Calculated properties

(-111) surface of monoclinic HfO<sub>2</sub>, hydroxylated with 2.3 terminal and 2.3 bridging OH plus 2.3 H<sub>2</sub>O per nm², reaction O-H* + Si2Cl6 → O-Si(SiCl3)Cl2* + HCl (first ligand exchange; SiCl3 = trichlorosilyl), in-plane supercell area of 1.31 nm²; r2SCAN+rVV10 (remark: not checked against measurements; includes a rearrangement of the surface; other bonds change too); adsorption energy before reaction (negative if bound): -0.92 eV
F/NH-terminated β-Si<sub>3</sub>N<sub>4</sub>(0001) (6.0 F/nm², 6.0 NH/nm²), etch step (*N)2(*NH)SiF + Cl(g) → (*N)2SiClF + *NH• (Cl• breaking the Si-N back bond (to *NH), from the Si side), surface area of 1.50 nm² per cell; RPBE//r2SCAN+rVV10 (remark: not checked against measurements; the gas has taken charge in one state, which semilocal DFT tends to put too low; without the halogen atom's spin-orbit coupling); adsorption energy before reaction (negative if bound): -0.16 eV
otherwise Cl-terminated Ge(001)-(2×1), reaction SiCl4(g) → SiCl3* + Cl* (dissociative adsorption) at the two atoms of one dimer (bare Ge and bare Ge), A = 2.56 nm² per surface cell; r2SCAN+rVV10 (remark: not checked against measurements); adsorption energy before reaction (negative if bound): -0.62 eV; reaction energy (from the separated reactants to the product): -1.33 eV
AlN (10-10) surface, otherwise clean, reaction H2O(g) + H* → OH* + H2(g) (exchange with a surface group; the molecule's H atom bonds to the surface group's H atom, and the rest of the molecule stays on the surface) at a surface Al atom, A = 1.23 nm² per surface cell; rev-vdW-DF2//r2SCAN+rVV10 (remark: not checked against measurements); adsorption energy before reaction (negative if bound): -1.42 eV; reaction energy (from the separated reactants to the separated products): -1.17 eV; reaction energy (from the separated reactants to the adsorbed products, before desorption): -1.37 eV; desorption energy of the gaseous product: 0.20 eV
hydroxylated α-Al<sub>2</sub>O<sub>3</sub>(0001), with 15.3 bridging OH per nm², reaction O-H* + GeF4 → O-GeF3* + HF (first ligand exchange), in-plane supercell area of 1.37 nm²; RPBE//r2SCAN+rVV10 (remark: not checked against measurements); adsorption energy before reaction (negative if bound): -0.22 eV; reaction energy (from the separated reactants to the separated products): 0.27 eV; reaction energy (from the separated reactants to the separated products, at the best site found): 0.06 eV; reaction energy (from the separated reactants to the adsorbed products, before desorption): 0.04 eV; desorption energy of the gaseous product: 0.23 eV
amorphous SiO2 with 1.4 free OH per nm², etch step (*O)SiF3 + H2O(g) → *OH + SiF3(OH)(g) (H2O breaking the last Si-O back bond; once the site has reacted with 2 HF), at the Si that starts bonded to F at 1.56, F at 1.57, F at 1.58 and O at 1.59 Å, whose 1.59 Å bond breaks, 1.45 nm² cell; RPBE//r2SCAN+rVV10 (remark: not checked against measurements; one patch of a glass that a learned potential made; one site of one small amorphous model; the surface is metastable, as it has a lower form); adsorption energy before reaction (negative if bound): -0.02 eV; reaction energy (from the separated reactants to the separated products): -0.04 eV; reaction energy (from the separated reactants to the separated products, at the best site found): -0.10 eV; reaction energy (from the separated reactants to the adsorbed products, before desorption): 0.08 eV; desorption energy of the gaseous product: -0.12 eV
Si(100)-(2×1) passivated with one Cl per dimer atom (two per dimer), etch step (*Ge)2(*GeCl)SiCl + Cl(g) → (*Ge)(*GeCl)SiCl2 + *Ge• (Cl• breaking the Si-Ge back bond, from the Si side; Ge in place of three of the site's Si neighbours), surface area of 1.18 nm² per cell; RPBE//r2SCAN+rVV10 (remark: not checked against measurements; without the halogen atom's spin-orbit coupling); adsorption energy before reaction (negative if bound): -0.10 eV
OH/H<sub>2</sub>O-terminated GaN(0001) in a 3:1 ratio over all outermost Ga atoms, reaction O-H* + SiH3(NiPr2) → O-SiH3* + HNiPr2 (first ligand exchange), A = 1.05 nm² per surface cell; rev-vdW-DF2//r2SCAN+rVV10 (remark: not checked against measurements; the polar slab has an unscreened field); adsorption energy before reaction (negative if bound): -0.46 eV; reaction energy (from the separated reactants to the separated products, at the best site found): -0.64 eV
clean InAs (110) facet, reaction GeH4(g) → GeH3* + H* (dissociative adsorption; GeH3 goes to the In atom and H to the As atom) at two bonded surface atoms (bare In and bare As), A = 1.57 nm² per surface cell; RPBE//r2SCAN+rVV10 (remark: not checked against measurements); adsorption energy before reaction (negative if bound): 0.11 eV; reaction energy (from the separated reactants to the product): 0.41 eV; reaction energy (from the separated reactants to the product, at the best site found): 0.01 eV
amorphous AlF<sub>3</sub> (a-AlF<sub>3</sub>), ligand transfer F* + B(CH3)3 → CH3* + BF(CH3)2, which hands CH3 to a top Al atom (originally bonded to 5 F), surface area of 1.39 nm² per cell; r2SCAN+rVV10 (remark: not checked against measurements; one site of one small amorphous model); adsorption energy before reaction (negative if bound): -0.64 eV; reaction energy (from the separated reactants to the separated products): 0.31 eV; reaction energy (from the separated reactants to the adsorbed products, before desorption): -0.09 eV; desorption energy of the gaseous product: 0.40 eV
clean GaAs(110), strained by +1.5% in its plane, reaction AsH3(g) → AsH2* + H* (dissociative adsorption; AsH2 goes to the Ga atom and H to the As atom) at two bonded surface atoms (bare Ga and bare As), 1.39 nm² cell; rev-vdW-DF2//r2SCAN+rVV10 (remark: not checked against measurements); adsorption energy before reaction (negative if bound): -0.51 eV; reaction energy (from the separated reactants to the product): -0.61 eV
(2×2) InP(100) capped by P dimers, one H per dimer, etch step *PH + HCl(g) → Cl (on 2 In) + *PH-H (HCl splitting its H-Cl bond), surface area of 1.39 nm² per cell; rev-vdW-DF2//r2SCAN+rVV10 (remark: not checked against measurements); adsorption energy before reaction (negative if bound): -0.36 eV; reaction energy (from the separated reactants to the product): -0.99 eV
fivefold site of ScF<sub>3</sub>(100), ligand transfer F* + AlCl(CH3)2 → Cl* + AlF(CH3)2, which hands Cl to a top Sc atom (originally bonded to 5 F; already with 1 Cl in place of as many F), surface area of 1.62 nm² per cell; rev-vdW-DF2//r2SCAN+rVV10 (remark: not checked against measurements); adsorption energy before reaction (negative if bound): -1.91 eV
otherwise H-covered 3C-SiC(001)-2×1, reaction SiH2Cl2(g) → SiHCl2* + H* (dissociative adsorption) at the two atoms of one dimer (bare Si and bare Si), 1.52 nm² cell; RPBE//r2SCAN+rVV10 (remark: not checked against measurements); adsorption energy before reaction (negative if bound): 0.22 eV; reaction energy (from the separated reactants to the product): -2.07 eV
H/diamond(110), reaction SiH3(g) + H* → SiH4(g) (abstraction by a radical) at a surface C atom, A = 1.07 nm² per surface cell; HSE06-D3(BJ)//r2SCAN+rVV10 with a CCSD(T) cluster correction (remark: not checked against measurements); adsorption energy before reaction (negative if bound): -0.26 eV; reaction energy (from the separated reactants to the separated products): 0.31 eV; reaction energy (from the separated reactants to the adsorbed products, before desorption): 0.03 eV; desorption energy of the gaseous product: 0.29 eV
uncovered Ti(0001) surface, reaction WCl5 → WCl4* + Cl* (dissociative adsorption), A = 1.19 nm² per surface cell; r2SCAN+rVV10 (remark: not checked against measurements; may bind too weakly, as it quenches the slab's magnetism in r2SCAN+rVV10; r2SCAN+rVV10's magnetism here may be an artefact); adsorption energy before reaction (negative if bound): -8.02 eV
CaF<sub>2</sub> surface with (111) orientation, ligand transfer F* + Hacac → acac* + HF, which hands acac to a top Ca atom (originally bonded to 7 F), surface area of 1.52 nm² per cell; RPBE//r2SCAN+rVV10 (remark: not checked against measurements); adsorption energy before reaction (negative if bound): 0.17 eV; reaction energy (from the separated reactants to the separated products): 1.27 eV; reaction energy (from the separated reactants to the adsorbed products, before desorption): 0.97 eV; desorption energy of the gaseous product: 0.30 eV
LaF<sub>3</sub> surface with (0001) orientation, ligand transfer F* + SOCl2 → Cl* + SOFCl, which hands Cl to a top La atom (originally bonded to 9 F), surface area of 1.33 nm² per cell; rev-vdW-DF2//r2SCAN+rVV10 (remark: not checked against measurements); adsorption energy before reaction (negative if bound): -0.61 eV; reaction energy (from the separated reactants to the separated products): -0.09 eV; reaction energy (from the separated reactants to the adsorbed products, before desorption): -0.46 eV; desorption energy of the gaseous product: 0.37 eV
fluorinated (111) surface of cubic bixbyite In<sub>2</sub>O<sub>3</sub>, 3.4 F atoms/nm², ligand transfer F* + SOCl2 → Cl* + SOFCl, which hands Cl to a top In atom (originally bonded to 3 O and 3 F), surface area of 1.78 nm² per cell; HSE06-D3(BJ)//r2SCAN+rVV10 (remark: not checked against measurements; the reagent may bind far more strongly at the surface's O); adsorption energy before reaction (negative if bound): -0.95 eV
Si0.5Ge0.5(100)-(2×1), with one H on each dimer atom, reaction Si-H* + SiH2(NEt2)2 → Si-SiH2(NEt2)* + HNEt2 (ligand exchange on a hydrogen-ended surface), 1.22 nm² cell; RPBE//r2SCAN+rVV10 (remark: not checked against measurements; one random arrangement of the alloy); adsorption energy before reaction (negative if bound): 0.49 eV; reaction energy (from the separated reactants to the separated products): 0.27 eV
hydroxyl-covered (0001) face of hexagonal La<sub>2</sub>O<sub>3</sub> with an areal density of 10.0 OH nm⁻², reaction O-H* + WF6 → O-WF5* + HF (first ligand exchange), A = 1.20 nm² per surface cell; RPBE//r2SCAN+rVV10 (remark: not checked against measurements; a more strongly bound state lies off this path; other bonds change too); adsorption energy before reaction (negative if bound): -1.55 eV